Calculated properties

## monoclinic hafnium oxide [P2<sub>1</sub>/c], N<sub>O</sub>-V<sub>O</sub> pair, charge 0, spin 1/2, on the O site with 4 Hf at a mean 2.20 Å and the O site with 3 Hf at a mean 2.08 Å, about C1 symmetry, nucleus: Hf with 6 O at 2.06 to 2.25 Å and 1 N at 2.19 Å, 6.16 Å from the atom with the most spin
r2SCAN on HSE06 geometries results
remark: hardly checked against measurements for such a metal; the orbital term is left out, and may be large; the isotropic part lacks core polarization
A<sub>iso</sub>(¹⁷⁷Hf): 19.6 MHz
¹⁷⁷Hf dipolar HFC A<sub>dip</sub> (A∥ = A<sub>iso</sub> + 2A_dip): 0.89 MHz